Computed values

According to r2SCAN+U shifted to the HSE06 gap, Ca2Fe(PO4)2·2H2O (space group P-1, triclinic) has a direct absorption onset at α = 1 μm⁻¹ of 5.52 eV, a computed blueshift of the absorption onset from the bandgap of 1.25 eV, a direct absorption onset at α = 10 μm⁻¹ of 7.97 eV, an α_dir(589 nm) of 0.00 per μm and an ideal solar cell efficiency for a 0.5 μm thick absorber with direct absorption only of 0.0 %.
According to r2SCAN meta-GGA, Ti3Ge2 (space group P4/mbm, tetragonal) has an elastic constant C11 of 274 GPa, an elastic constant C12 of 82.3 GPa, an elastic constant C13 of 88.4 GPa, an elastic constant C33 of 195 GPa, an elastic constant C44 of 110 GPa and an elastic constant C66 of 84.6 GPa.
According to r2SCAN shifted to the HSE06 gap, Tl2Cu2S3 (space group Pnma, orthorhombic) has an a-axis refractive index at 589 nm of 2.97, a refractive index along the b axis at 589 nm of 3.31 and a n (E ∥ c, λ = 589 nm) of 4.09.
According to r2SCAN+rVV10, Rb3CeU2Te6 (space group C2/m, monoclinic) has a nearest-neighbour U–Te distance of 3.20 angstrom, a nearest-neighbour Ce–Te distance of 3.22 angstrom and a nearest-neighbour Rb–Te distance of 3.63 angstrom.
According to r2SCAN meta-GGA, Ni3Pt4Cu (space group Pmma, orthorhombic) has a worst-axis resistivity scaling figure of merit ρ_0 × λ of 11.1 ×10⁻¹⁶ Ω m² and a spin polarization of the current of 54 %.
According to r2SCAN meta-GGA, Ti5Mn24 (space group I-43m, cubic) has a largest magnetic moment from the spin density integrated over an atomic sphere of 3.42 Bohr magnetons, a mean spin splitting ⟨ΔE_s⟩ of the filled bands (topmost 1 eV) of 0.035 eV, a mean spin-splitting energy over the first 1 eV of the unoccupied bands of 0.027 eV and a maximum spin polarisation of the current of 19 %.
At the r2SCAN meta-GGA level, Hf2NbC2 (space group C2/c) shows a Fermi-level DOS including spin-orbit effects of 0.36 per eV per atom and an E_coh (SOC) of 7.53 eV atom⁻¹.
At the r2SCAN+rVV10 level, vacancy-ordered double perovskite Cs2TiCl6 shows a number of 5p electrons per cesium atom in filled states of 6.0, a Cs 5p-band center vs. VBM (occupied states) of -5.71 eV, a number of 3d electrons per titanium atom in filled states of 2.4, a number of 3p electrons per chlorine atom in filled states of 5.5 and a Cl 3p-band center vs. VBM (occupied states) of -1.34 eV.
At the r2SCAN+rVV10 level, Cs4Pa3NpS12 (space group Im-3m, cubic) shows an electron effective mass of 6.50 m0.
At the HSE06 hybrid DFT level, Ag3MoBr8 (space group C222, orthorhombic) shows a size of the largest magnetic moment inside any molybdenum atomic sphere of 2.09 Bohr magnetons, a size of the largest magnetic moment inside any silver atomic sphere of 0.27 Bohr magnetons and a size of the largest magnetic moment inside any bromine atomic sphere of 0.20 Bohr magnetons.
At the r2SCAN+rVV10 shifted to the HSE06 gap level, Ca2TeSe (space group R-3m, rhombohedral) shows a n(0) of 2.35, an ion-clamped dielectric constant of 5.53, a real refractive index (589 nm) of 2.50, a long-wavelength refractive-index anisotropy of 0.003, a birefringence at 589 nm of 0.002 and a direct absorption onset at α = 1 μm⁻¹ of 3.29 eV.
At the r2SCAN meta-GGA level, ZrPt7 (space group I4/mmm) shows a worst-axis resistivity scaling figure of merit ρ_0 × λ of 19.5 ×10⁻¹⁶ Ω m².
At the r2SCAN meta-GGA level, Ta2RhPd (space group I4/mmm, tetragonal) shows a volume of 15.8 A^3/atom.
According to r2SCAN+rVV10, Tl6MgBr8 (space group Fm-3m, cubic) has a number of 6s electrons per thallium atom in filled states of 2.0, a Tl 6s-band center vs. VBM (occupied states) of -3.70 eV, a number of 6p electrons per thallium atom in filled states of 0.8, a number of 4p electrons per bromine atom in filled states of 5.5 and a Br 4p-band center vs. VBM (occupied states) of -1.93 eV.
According to r2SCAN meta-GGA, Sr4CuAu3 (space group Pmm2, orthorhombic) has a hyperbolic bandwidth of 0.00 eV and an interband ε_2 averaged over 800–2500 nm of 23.
According to r2SCAN meta-GGA, Sc6PdSn2 (space group P-62m, hexagonal) has an unscreened intraband plasma energy of 2.95 eV, a lowest principal unscreened plasma frequency of 1.35 eV, a lowest plasmon energy of 13.79 eV, a solar-weighted absorptance of an optically thick sample of 49 %, a luminous transmittance of a 10 nm thick film of 34 % and a hyperbolic bandwidth of 0.00 eV.
At the GW (G0W0@r2SCAN) level, Ba2La2CoTe2O12 (space group R-3, rhombohedral) shows a computed smallest valence-to-conduction band separation at the same k-point of 3.56 eV, a computed SOC-corrected band gap of 3.55 eV, a renormalisation factor Z at the valence-band maximum of 0.70 and a quasiparticle residue at the bottom of the conduction band of 0.81.
At the r2SCAN meta-GGA level, La4Pd2O (space group I4/mmm, tetragonal) shows a nearest-neighbour La–O distance of 2.49 angstrom and a nearest-neighbour La–Pd distance of 2.74 angstrom.
At the r2SCAN+rVV10 level, GdPuCl6 (space group C2) shows a magnetization of 0.093 T.
According to r2SCAN meta-GGA, CrNi14Sb (space group P4/mmm, tetragonal) has a magnetic moment at the Cr site of -2.84 Bohr magnetons.
At the r2SCAN meta-GGA level, Ca3ZnIn3 (space group C2/m, monoclinic) shows an average net Bader charge per Ca atom of 1.36 e, an average net Bader charge per Zn atom of -0.61 e and an average net Bader charge per In atom of -1.15 e.
According to r2SCAN meta-GGA, RbLiHfF6 (space group P-31c, trigonal) has an EFG V_zz (F) of 2.49 ×10²¹ V/m² and an electric field gradient asymmetry η at the fluorine nucleus of 0.18.
According to r2SCAN meta-GGA, LaTaN3 (space group C2/m, monoclinic) has an E_form of -1.34 eV atom⁻¹.
According to r2SCAN meta-GGA, LaCo4Ge6 (space group I-42m, tetragonal) has a mean atoms-in-molecules (AIM) basin volume for La of 19.4 Å3, a mean atoms-in-molecules (AIM) basin volume for Co of 12.4 Å3 and a mean atoms-in-molecules (AIM) basin volume for Ge of 17.1 Å3.